MgO<sub>8</sub>Ru<sub>2</sub>Sr [P-3m1] / r2SCAN / mean atomic spin moment of ruthenium including its induced spin density: 2 μB
MoCrMn [Imma] / r2SCAN / mean atomic spin moment of chromium including its induced spin density: 0.73 μB / mean atomic spin moment of manganese including its induced spin density: 2.29 μB
CaO<sub>6</sub>RuZr [P-31c] / r2SCAN / mean atomic spin moment of ruthenium including its induced spin density: 1.98 μB
Ca2CrNbO6 [I4/m] / r2SCAN+U / mean atomic spin moment of chromium including its induced spin density: 3 μB
CoH<sub>10</sub>N<sub>4</sub>O<sub>8</sub>S<sub>2</sub> [P-1] / r2SCAN+U+rVV10 / mean atomic spin moment of cobalt including its induced spin density: 3 μB
Br<sub>6</sub>Cu<sub>2</sub>NaRb<sub>2</sub> [C2/m] / r2SCAN / mean atomic spin moment of copper including its induced spin density: 0.50 μB
Nb<sub>3</sub>O<sub>24</sub>P<sub>6</sub>W [R3] / r2SCAN+U / mean atomic spin moment of tungsten including its induced spin density: 3 μB
Al<sub>2</sub>EuGa<sub>2</sub> [I4/mmm] / r2SCAN+U / mean atomic spin moment of europium including its induced spin density: 7.1 μB
Ca<sub>2</sub>CrNb<sub>2</sub>O<sub>8</sub> [P-1] / r2SCAN+U / mean atomic spin moment of chromium including its induced spin density: 4 μB
PtRhF6 [C2] / r2SCAN / mean atomic spin moment of platinum including its induced spin density: 1 μB
Bi<sub>3</sub>CuO<sub>6</sub> [P2<sub>1</sub>] / r2SCAN / mean atomic spin moment of copper including its induced spin density: 0.42 μB
Rb2NbCl4F2 [C2/m] / r2SCAN+rVV10 / mean atomic spin moment of niobium including its induced spin density: 1 μB
CoNbTe<sub>2</sub> [Cmce] / r2SCAN / mean atomic spin moment of cobalt including its induced spin density: 1.2 μB
Mn<sub>3</sub>NiO<sub>12</sub>Y<sub>4</sub> [P-1] / r2SCAN+U (remark: Some of its fitted couplings may be false, so none of these values can be relied on) / mean atomic spin moment of nickel including its induced spin density: 2 μB
K3NaOs2O9 [P63/mmc] / r2SCAN / mean atomic spin moment of osmium including its induced spin density: 0.94 μB
BaScSi [P4/nmm] / r2SCAN / mean atomic spin moment of scandium including its induced spin density: 0.79 μB